the gas-phase dissociative ionization e⁻ + MoHCl4 → MoHCl3 + Cl⁺ + 2 e⁻ was studied in CCSD(T)//ωB97X-D3(BJ) (remark: not checked against measurements), where its thermodynamic threshold (T = 0 K) equals 15.18 eV. Within r2SCAN-D4//ωB97X-D3(BJ), electron-impact ion-pair formation from gas-phase Si(SH)3 yielding Si(SH)2⁺ and SH⁻ (remark: not checked against measurements) is found to have a thermodynamic threshold (T = 0 K) of 8.38 eV. Within ωB97M-V//ωB97X-D3(BJ), the gas-phase electron-impact dissociative ionization e + GaBr2I → GaBr2⁺ + I + 2e (remark: not checked against measurements) is found to have a thermodynamic threshold (T = 0 K) of 10.57 eV. the dissociative attachment process e + ZrHCl → Cl⁻ + ZrH in the gas phase was studied in ωB97M-V//ωB97X-D3(BJ) (remark: not checked against measurements; a ground state's spin is unsure), where its thermodynamic threshold (T = 0 K) equals 1.68 eV. the gas-phase electron-impact dissociative ionization e + C2H3 → CH2C⁺ + H + 2e (parent molecule: vinyl radical) was studied in B2GP-PLYP-D3(BJ)//ωB97X-D3(BJ) (remark: not checked against measurements), where its thermodynamic threshold (T = 0 K) equals 14.62 eV. Within ωB97M-V//ωB97X-D3(BJ), fragmentation of a free W(NH2) molecule into W⁺ + NH2⁻ by inelastic electron scattering (remark: not checked against measurements; a ground state's spin is unsure) is found to have a thermodynamic threshold (T = 0 K) of 10.87 eV. Within PBE0-D3(BJ)//ωB97X-D3(BJ), the gas-phase ion-pair formation e⁻ + SiF2(NHtBu) → SiF(NHtBu)⁺ + F⁻ + e⁻ (remark: not checked against measurements) is found to have a thermodynamic threshold (T = 0 K) of 9.82 eV. Within CCSD(T)//ωB97X-D3(BJ), the gas-phase dissociative ionization e⁻ + SiH2Me → SiHMe⁺ + H + 2 e⁻ (remark: not checked against measurements) is found to have a thermodynamic threshold (T = 0 K) of 11.25 eV. gas-phase dissociative attachment (e + Si(NH2)3 → NH2⁻ + Si(NH2)2) was studied in r2SCAN-D4//ωB97X-D3(BJ) (remark: not checked against measurements), where its thermodynamic threshold (T = 0 K) equals 1.97 eV. Within B2GP-PLYP-D3(BJ)//ωB97X-D3(BJ), the gas-phase dissociative electron attachment e⁻ + SiMe2(OEt) → SiMe2 + OEt⁻ (remark: not checked against measurements) is found to have a thermodynamic threshold (T = 0 K) of 2.22 eV. the WFCl2⁻ + F dissociation channel of electron attachment to an isolated WF2Cl2 molecule was studied in B2GP-PLYP-D3(BJ)//ωB97X-D3(BJ) (remark: not checked against measurements; a ground state's spin is unsure), where its thermodynamic threshold (T = 0 K) equals 3.61 eV. the gas-phase dissociative ionization e⁻ + AlH2(nPr) → AlH2 + nPr⁺ (rearranged) + 2 e⁻ was studied in r2SCAN-D4//ωB97X-D3(BJ) (remark: not checked against measurements), where its thermodynamic threshold (T = 0 K) equals 10.22 eV. Within ωB97M-V//ωB97X-D3(BJ), the dissociative attachment process e + MoO2ClI → Cl⁻ + MoO2I in the gas phase (remark: not checked against measurements) is found to have a thermodynamic threshold (T = 0 K) of 0.53 eV. Within r2SCAN-D4//ωB97X-D3(BJ), the Pb(OH)2⁻ + OH channel of dissociative attachment to Pb(OH)3 in the gas phase (remark: not checked against measurements) is found to have a thermodynamic threshold (T = 0 K) of 0.30 eV. Within PBE0-D3(BJ)//ωB97X-D3(BJ), the gas-phase electron-impact dissociative ionization TaCl3I + e⁻ → I⁺ + TaCl3 + 2e⁻ (remark: not checked against measurements; includes a large, rough spin-orbit shift; a ground state's spin is unsure) is found to have a thermodynamic threshold (T = 0 K) of 13.39 eV. Within PBE0-D3(BJ)//ωB97X-D3(BJ), the gas-phase ion-pair formation e⁻ + SiCpH → SiCp⁺ + H⁻ + e⁻ (remark: not checked against measurements) is found to have a thermodynamic threshold (T = 0 K) of 7.38 eV.